With HISS+SOC, we obtain for niobium gallium carbide MAX phase (space group P6<sub>3</sub>/mmc) (+1% uniaxial strain along [0001], other dimensions held) an average DOS within approximately ±0.2 eV of the Fermi level of 0.327 states/eV per atom, a strain energy of 1.401 meV/atom and a uniaxial normal stress (compression negative) of 3.250 GPa.
Calculations on Mn1 Ni7 (space group Fm-3m) (at 4 GPa) with HSE06 hybrid DFT yield an average DOS within approximately ±0.2 eV of the Fermi level of 0.341 states/eV per atom, a spin polarization around the Fermi energy of -27.64 % and a maximum atom-resolved spin moment of 3.887 μ_B.
Calculations on La2 Pd1 Rh2 Sn3 (space group Amm2) (+1% biaxial strain in the (001) plane) with DFT (PBEsol) yield an average DOS within approximately ±0.2 eV of the Fermi level of 0.662 states/eV per atom, a strain energy of 1.650 meV/atom and an avg. in-plane stress (+ = tension) of 1.087 GPa.
With DFT-LDA, we obtain for CaIrO3 (space group P6322) (+1.5% biaxial strain in the (0001) plane) an average DOS within approximately ±0.2 eV of the Fermi level of 0.532 states/eV per atom and an avg. in-plane stress (+ = tension) of 2.875 GPa.
Calculations on Ag2 Mg1 Zn6 (space group C2/m) with DFT (PBEsol) yield an average DOS within approximately ±0.2 eV of the Fermi level of 0.247 states/eV per atom.
With r2SCAN meta-GGA, we obtain for Al1 Co3 Fe2 (space group C2/m) an average DOS within approximately ±0.2 eV of the Fermi level of 0.497 states/eV per atom, a spin polarization around the Fermi energy of -43.89 % and a maximum atom-resolved spin moment of 2.783 μ_B.
With MS-PBEl, we obtain for Ag2 Al1 Li1 Sc4 (space group R-3m) an average DOS within approximately ±0.2 eV of the Fermi level of 0.838 states/eV per atom.
With WC, we obtain for Si2 Ti2 Zr1 (space group P4/mbm) (-3% uniaxial strain along [001]) an average DOS within approximately ±0.2 eV of the Fermi level of 0.769 states/eV per atom.